Computed values

Within r2SCAN on HSE06 geometries, interstitial N (N_i) in Al1 N1 (charge -2, spin 1/2, about Cs symmetry, nucleus: Al with 4 N at 1.77 to 1.90 Å, 3.1 Å from the atom with the most spin) (remark: this charge is never the stable one; the isotropic part lacks core polarization) is found to have an isotropic ²⁷Al hyperfine coupling a of -12.8 MHz and an axial ²⁷Al hyperfine coupling b (A∥ = a + 2b) of 1.17 MHz.

Within PBEsol on HSE06 geometries, a pair made of a C substitutional on O and a N substitutional on O (C_O–N_O) in α-Al2O3 (space group #167) (charge +2, spin 1/2, about C1 symmetry, nucleus: Al with 5 O at 1.86 to 2.00 Å and 1 N at 1.96 Å, 2.86 Å from the atom with the most spin) (remark: the isotropic part lacks core polarization) is found to have an isotropic ²⁷Al hyperfine coupling a of 33.7 MHz and an axial ²⁷Al hyperfine coupling b (A∥ = a + 2b) of 2.44 MHz.

Within PBEsol on HSE06 geometries, an Al substitutional on Ti (Al_Ti) in anatase TiO2 (charge +1, spin 1, about Cs symmetry, nucleus: Al with 6 O at 1.87 to 2.06 Å, part of the defect, 1.98 Å from the atom with the most spin) (remark: a lower, rearranged state exists; the isotropic part lacks core polarization) is found to have an isotropic ²⁷Al hyperfine coupling a of -14.8 MHz and an axial ²⁷Al hyperfine coupling b (A∥ = a + 2b) of -0.28 MHz.

Within DD-PBE0 on HSE06 geometries, a pair made of a substitutional Al atom and Cr at an interstitial site (Al_Si–Cr_i) in Si (charge +1, spin 2, about Cs symmetry, nucleus: Al with 4 Si at 2.36 to 2.55 Å and 1 Cr at 2.48 Å, part of the defect, 2.48 Å from the atom with the most spin) (remark: the isotropic part lacks core polarization) is found to have an isotropic ²⁷Al hyperfine coupling a of -8.76 MHz and an axial ²⁷Al hyperfine coupling b (A∥ = a + 2b) of -2.49 MHz.

Al on Si's site next to interstitial F in α-quartz SiO2 (space group P3221) (charge +1, spin 1/2, about C1 symmetry, nucleus: Al with 4 O at 1.66 to 1.86 Å, part of the defect, 1.74 Å from the atom with the most spin) was studied in r2SCAN on HSE06 geometries (remark: a lower, rearranged state exists; HSE06, which gave the structure, may spread the hole too far; the isotropic part lacks core polarization), where its isotropic ²⁷Al hyperfine coupling a equals -28.3 MHz and its axial ²⁷Al hyperfine coupling b (A∥ = a + 2b) equals 0.62 MHz.

A pair made of an Al substitutional on Hf and H at an interstitial site (Al_Hf–H_i) in baddeleyite-type HfO2 (charge -1, spin 1/2, about C1 symmetry, nucleus: Al with 6 O at 1.87 to 2.13 Å, part of the defect, 4.24 Å from the atom with the most spin) was studied in PBEsol on HSE06 geometries (remark: this charge is never the stable one; the isotropic part lacks core polarization), where its isotropic ²⁷Al hyperfine coupling a equals 0.40 MHz and its axial ²⁷Al hyperfine coupling b (A∥ = a + 2b) equals 0.09 MHz.